Computed values

With LAK on r²SCAN geometries, we obtain for a Zn atom (bonded to 4 O; 3.93 Å from the defect) at an O vacancy (charge 0; the missing O was bonded to 1 Ga and 2 Zn; nearest metals Ga at 1.5 Å, Zn at 1.7 Å, Zn at 1.7 Å, Zn at 3.4 Å and Zn at 3.4 Å) in a-InGaZnO (In:Ga:Zn = 1:1:4) (remark: such values missed their lab check; a learned potential made the glass) a nuclear quadrupole coupling constant C_Q of ⁶⁷Zn of -19.4 MHz.